Calculated properties

Within ωB97M-V//ωB97X-D3(BJ), the gas-phase reaction of VCl₄ with HN(CH₃)₂ to form V(N(CH₃)₂)Cl₃ by proton transfer and HCl elimination (remark: this method missed its lab check on activation energies) is found to have a 298 K activation enthalpy for the doublet channel measured from the separated-reactant asymptote of 22.7 kJ/mol.

Within r²SCAN+rVV10//rev-vdW-DF2, the reaction HI* → H* + I* on Ni-terminated δ-Ni2Si(100) (axes b < a < c) precovered with 6.7 I per nm² (supercell area of 1.05 nm²) (remark: the same calculation in rev-vdW-DF2 missed its lab check on clean surfaces' barriers; the barrier may be too high, as the path starts above the reactants' lowest state; the saddle is mainly another motion than the bond's breaking) is found to have an E_TS − E_IS, with the adsorbed reactant as initial state of 0.10 eV and an E_a of the reverse step, with the products adsorbed apart as the reference of 1.11 eV.

Within DFT (r2SCAN), a defect pair of an Al-on-Si substitution and an O-on-N substitution in beta-Si₃N₄ (P6₃/m) (N sublattice position coordinated by 3 Si atoms, mean separation 1.73 Å, total spin magnetization 0 μB (charge state 0), 1 μB (charge state -1)) (remark: one charge is never the lowest (negative U); one vibration describes it poorly; from an extrapolated curve; such barriers missed their lab check, and real ones can be far lower) is found to have a classical electron capture barrier at charge 0 from the configuration coordinate diagram of 0.92 eV, a Marcus barrier for electron capture in charge state 0 of 0.52 eV and a Marcus barrier for hole capture in charge state -1 of 0.26 eV.

Within DFT (r2SCAN), a defect pair of P on the In site and a Sn-on-In substitution in InP (ground-state structure at each charge state q) (remark: the pair may not be bound) is found to have a defect relaxation volume in charge state +2 at E_F = E_VBM of -6.6 Å³, a relaxation volume for q = +2, E_F at the CBM of 20.8 Å³, a lowest (most negative or least positive) strain derivative of the formation energy among defect orientations, (001) biaxial tension, charge state +2, Fermi level at the valence band maximum of 10 meV/%, a max. slope of formation energy vs. (001) biaxial tensile strain across orientational variants of the defect, q = +2, E_F = VBM of 33 meV/%, a rate of change of the formation energy with uniaxial-stress tensile strain along [110], q = +2, Fermi energy at the valence band edge, lowest value over orientations of -32 meV/% and a strain coefficient of the formation energy (tension positive) for uniaxial loading along [110] with free lateral relaxation, most positive over orientations, charge +2, Fermi level at E_V of 44 meV/%.

The reaction B-N + HBr → B-Br + H-N of one molecule with one B-N bond in threefold-coordinated (sp²) amorphous BN (one site selected for a low-lying product, d(B–N) = 1.48 Å, ∠B–N–B = 102° and 143° involving this bond, attacked B with 3 N neighbors, leaving N with 3 B) was studied in r²SCAN+rVV10 (remark: the glass is a bond-switching model; other bonds change too; the molecule splits at another bond first), where its reaction-energy zero-point correction ΔZPE (free gas and pristine glass as reference) equals 0.18 eV.

Within DFT (r2SCAN), an O atom (bonded to 2 In and 2 Ga at 1.92 to 2.28 Å) in amorphous 1:4:1 indium-gallium-zinc oxide (melt-quench model no. 8, without defects) (remark: such values missed their lab check; a learned potential made the glass) is found to have a ¹⁷O QCC (C_Q) of -1.55 MHz and an EFG asymmetry parameter η of 0.17.

Within optB88-vdW//rev-vdW-DF2, the reaction CH3CCH* → CH3CC* + H* on Al-terminated NiAl(100) (remark: the same calculation in rev-vdW-DF2 missed its lab check) is found to have an E_TS − E_IS, with the adsorbed reactant as initial state of 1.32 eV and an apparent activation barrier, referenced to the gas-phase reactant of -1.63 eV.

An O atom (neighbours Ga at 1.80 Å (which has 4 O), Zn at 1.90 Å (4 O), Zn at 1.98 Å (4 O); 3.23 Å from the defect) at an O vacancy holding one H (charge +1; as H on metal; the missing O was bonded to 2 Ga and 1 Zn; nearest metals Ga at 2.1 Å, Zn at 2.3 Å, Ga at 2.4 Å, Ga at 3.0 Å and Zn at 3.2 Å) in a-Ga-Zn-O (cation ratio Ga:Zn = 1:2) was studied in HSE06 ΔSCF on r²SCAN geometries (remark: not checked against measurements; a learned potential made the glass; includes a lasting rearrangement of the glass; without the cell's charged background, about 0.2 eV higher per unit of positive charge), where its core-electron binding energy shift ΔCEBE of O 1s from the O mean in the defect-free film equals -0.65 eV.

Within r²SCAN+rVV10, the band of the bend of CH bonded to two C and Ru (mixed with the Si-O stretch of OH bonded to Ru and Si; the 5th highest in wavenumber of 5 such; 6 modes per cell) at the reacting site before the step O-Ru(C5H5)* + H2O + H2O → O-Ru(OH)* + CpH + H2O (earlier: RuCp2 binds at O-H and loses Cp as CpH) on low-cristobalite SiO₂(101) (single-silanol coverage: 4.9 nm⁻²) (1.6 nm² surface cell) (remark: not checked against measurements) is found to have an I_IR per cell (E ⊥ surface) of 29 km/mol.

Within DFT (r2SCAN), a Zn atom (bonded to 3 O; to 4 O without the defect; 3.40 Å from the defect) at an O vacancy with one H 2.2 Å away (charge -1; as H on metal; the missing O was bonded to 4 Zn; the metals nearest to the vacant site are Zn at 1.6 Å, Zn at 1.6 Å, Zn at 1.9 Å, Zn at 2.3 Å and Zn at 3.4 Å) in a-In-Zn-O (cation ratio In:Zn = 1:5) (remark: not checked against measurements; a learned potential made the glass; it may ionize in a larger cell; metals trap two of the electrons, and in HSE06 such forms are almost never as stable as charge +1; without the cell's charged background, about 0.2 eV higher per unit of positive charge; with the core hole its sign may differ) is found to have an initial-state zinc 1s core-electron binding energy minus its mean value in the film without defects of 0.76 eV and a change in the atom's initial-state Zn 1s binding energy on introducing the defect of 0.48 eV.

HF/H₃O⁺ cleavage of the Si–H bond of the silicon model cluster Si(SiH₃)₂(OH)–H in water (1 M pre-complexed etchant, +3 explicit H2O, associative route) was studied in ωB97M-V/C-PCM//B3LYP-D4 (remark: this method missed its lab check), where its maximum Gibbs energy rise from the reactants or any minimum to a later transition state at 25 °C equals 70.2 kJ/mol and its common logarithm of the transition-state theory (TST) rate per bond per second with 1 molar pre-associated etchant at 25 °C equals 0.5.

Ge on Al's site next to Sc on Al's site in wurtzite AlN (P63mc) (in its lowest form at each charge) was studied in DD-r²SCAN (remark: not checked against measurements), where its P_min (q = -1, E_F at VBM), lowest principal value of the elastic dipole tensor P_ij (P > 0 for expansion) equals 11.4 eV, its second-largest principal value of the elastic dipole tensor P_ij at q = -1 with the Fermi level at the valence band edge (positive sign for expansion) equals 23.2 eV and its largest principal elastic dipole component, q = -1, Fermi level referenced to and set at the VBM (positive sign for lattice dilation) equals 26.2 eV.

Within HISS, missing O atom near the interface of a SiO₂ film on GaN(11̄00) (layer: amorphous SiO₂, distance from interface 1: 3.9 Å, bonded atoms: 2 Si) (remark: one site in one model; the same calculation in HSE06 missed its lab check) is found to have a thermodynamic charge transition level ε(+2/0) referenced to the GaN valence band maximum of 1.32 eV.

Within DFT (r2SCAN), polar orthorhombic (Pca21) Hf0.5Zr0.5O2 with Ca on 6.25% of the cation sites and compensating vacancies on 3.12% of the O sites ((111) film at 0% biaxial strain, one quasi-random Hf15Zr15Ca2O62 cell, uniform polarization reversal with oxygen crossing the cation planes, through Pbcm) (remark: the same calculation in r2SCAN+rVV10 missed its lab check; real films switch at far lower fields) is found to have an intrinsic coercive field for forward switching, from the steepest slope of the energy path of 19.0 MV/cm and an intrinsic coercive field for backward switching, from the steepest slope of the energy path of 18.6 MV/cm.

An ordered monolayer of the amine C4H11N (R-NH2 → RNH2*, R = butyl) on clean Ir(111) (grafting density 4.49 molecules/nm², 2 per simulation cell) was studied in r²SCAN+rVV10 on rev-vdW-DF2 geometries (remark: not checked against measurements; a thicker slab probably binds a little more strongly), where its monolayer formation energy per molecule from the uncoated substrate and the vapor (negative values favorable) equals -1.48 eV.

Within HSE06 on r²SCAN geometries, a Ga atom (bonded to 4 O at 1.82 to 1.88 Å) (the higher in coupling of 2 such) in amorphous phase of InGaZnO₄ (3 K/ps quench) (melt-quench model no. 6, without defects) (remark: such values missed their lab check; a learned potential made the glass) is found to have a ⁷¹Ga quadrupolar coupling constant C_Q of 22.9 MHz.